Simulation summary

Zr-Ni compound Zr5Ni (space group P4/mmm); DFT-r2SCAN; imaginary part of the interband dielectric function at 3 eV 14; imaginary part of the interband dielectric function at 5 eV 8.7
La-Ir-Zn compound La3Ir3Zn2 (space group Cmcm); DFT-r2SCAN; imaginary part of the interband dielectric function at 0.5 eV 71; imaginary part of the interband dielectric function at 0.75 eV 53; imaginary part of the interband dielectric function at 1 eV 44; imaginary part of the interband dielectric function at 1.25 eV 28; imaginary part of the interband dielectric function at 1.5 eV 25; imaginary part of the interband dielectric function at 2 eV 24
Rh-Au-Sn compound RhAuSn4 (space group P4/mmm); DFT-r2SCAN; imaginary part of the interband dielectric function at 3 eV 16; imaginary part of the interband dielectric function at 5 eV 6.7
lanthanum nickel silicide (La3Ni4Si4) (space group Immm); DFT-r2SCAN; imaginary part of the interband dielectric function at 0.5 eV 61; imaginary part of the interband dielectric function at 0.75 eV 39; imaginary part of the interband dielectric function at 1 eV 30; imaginary part of the interband dielectric function at 1.25 eV 21; imaginary part of the interband dielectric function at 1.5 eV 15; imaginary part of the interband dielectric function at 2 eV 12
lanthanum gold nitride (La4Au2N) (space group Cmce); DFT-r2SCAN; imaginary part of the interband dielectric function at 0.5 eV 54; imaginary part of the interband dielectric function at 0.75 eV 30; imaginary part of the interband dielectric function at 1 eV 28; imaginary part of the interband dielectric function at 1.25 eV 25; imaginary part of the interband dielectric function at 1.5 eV 21; imaginary part of the interband dielectric function at 2 eV 12
Zr-Cu-Sn compound Zr3Cu4Sn4 (space group Immm); DFT-r2SCAN; imaginary part of the interband dielectric function at 3 eV 17; imaginary part of the interband dielectric function at 5 eV 11
La-Rh-Ag compound La2Rh2Ag (space group P4/mbm); DFT-r2SCAN; imaginary part of the interband dielectric function at 3 eV 12; imaginary part of the interband dielectric function at 5 eV 8.4
Y-Pd-Sn compound YPd4Sn (space group C2/m); DFT-r2SCAN; imaginary part of the interband dielectric function at 3 eV 11; imaginary part of the interband dielectric function at 5 eV 8.1
V-Mn-Ga compound VMn4Ga3 (space group P4/mmm); DFT-r2SCAN; imaginary part of the interband dielectric function at 3 eV 16; imaginary part of the interband dielectric function at 5 eV 11
Ni-Rh compound NiRh3 (space group I4/mmm); DFT-r2SCAN; imaginary part of the interband dielectric function at 3 eV 16; imaginary part of the interband dielectric function at 5 eV 4.6
cerium titanium germanide (CeTiGe) (space group I4/mmm); DFT-r2SCAN; imaginary part of the interband dielectric function at 0.5 eV 35; imaginary part of the interband dielectric function at 0.75 eV 26; imaginary part of the interband dielectric function at 1 eV 24; imaginary part of the interband dielectric function at 1.25 eV 21; imaginary part of the interband dielectric function at 1.5 eV 20; imaginary part of the interband dielectric function at 2 eV 18
Bi2Te3-type In2Te3 (space group R-3m); r2SCAN+rVV10; imaginary part of the interband dielectric function at 0.5 eV 6.4; imaginary part of the interband dielectric function at 0.75 eV 9.8; imaginary part of the interband dielectric function at 1 eV 17; imaginary part of the interband dielectric function at 1.25 eV 11; imaginary part of the interband dielectric function at 1.5 eV 11; imaginary part of the interband dielectric function at 2 eV 12
Al3AuIrNiZr3 (space group P-6); DFT-r2SCAN; imaginary part of the interband dielectric function at 3 eV 15; imaginary part of the interband dielectric function at 5 eV 9.8
Mg-Au-Ga compound Mg2Au5Ga (space group Pbam); DFT-r2SCAN; imaginary part of the interband dielectric function at 3 eV 5.8; imaginary part of the interband dielectric function at 5 eV 3.7
La-Ag-Zn compound La2AgZn3 (space group Fmmm); DFT-r2SCAN; imaginary part of the interband dielectric function at 0.5 eV 87; imaginary part of the interband dielectric function at 0.75 eV 46; imaginary part of the interband dielectric function at 1 eV 39; imaginary part of the interband dielectric function at 1.25 eV 33; imaginary part of the interband dielectric function at 1.5 eV 26; imaginary part of the interband dielectric function at 2 eV 14
Sr-Cu-Au compound SrCu4Au8 (space group I4/mmm); DFT-r2SCAN; imaginary part of the interband dielectric function at 0.5 eV 115; imaginary part of the interband dielectric function at 0.75 eV 85; imaginary part of the interband dielectric function at 1 eV 49; imaginary part of the interband dielectric function at 1.25 eV 29; imaginary part of the interband dielectric function at 1.5 eV 17; imaginary part of the interband dielectric function at 2 eV 10
CdBiSb (space group C2/m); r2SCAN+rVV10; imaginary part of the interband dielectric function at 3 eV 7.8; imaginary part of the interband dielectric function at 5 eV 4.1
Zr-Pd compound Zr3Pd7 (space group C2/m); DFT-r2SCAN; imaginary part of the interband dielectric function at 3 eV 21; imaginary part of the interband dielectric function at 5 eV 11
La-Mg-Ru compound LaMg3Ru (space group P21/m); DFT-r2SCAN; imaginary part of the interband dielectric function at 3 eV 12; imaginary part of the interband dielectric function at 5 eV 4.9
Au2AgCuZr2Mg2 (space group P-4m2); DFT-r2SCAN; imaginary part of the interband dielectric function at 3 eV 7.8; imaginary part of the interband dielectric function at 5 eV 8.3
Zr-Co-Zn compound ZrCo2Zn (space group P4/mmm); DFT-r2SCAN; imaginary part of the interband dielectric function at 0.5 eV 56; imaginary part of the interband dielectric function at 0.75 eV 61; imaginary part of the interband dielectric function at 1 eV 46; imaginary part of the interband dielectric function at 1.25 eV 32; imaginary part of the interband dielectric function at 1.5 eV 29; imaginary part of the interband dielectric function at 2 eV 27
Ru3Rh3Pt (space group P63/m); DFT-r2SCAN; imaginary part of the interband dielectric function at 3 eV 28; imaginary part of the interband dielectric function at 5 eV 5.9
La-Rh-Ir compound LaRh4Ir2 (space group I4/mmm); DFT-r2SCAN; imaginary part of the interband dielectric function at 0.5 eV 119; imaginary part of the interband dielectric function at 0.75 eV 71; imaginary part of the interband dielectric function at 1 eV 55; imaginary part of the interband dielectric function at 1.25 eV 38; imaginary part of the interband dielectric function at 1.5 eV 37; imaginary part of the interband dielectric function at 2 eV 28
scandium iridium selenide (Sc6IrSe2) (space group P-62m); DFT-r2SCAN; imaginary part of the interband dielectric function at 3 eV 11; imaginary part of the interband dielectric function at 5 eV 8.2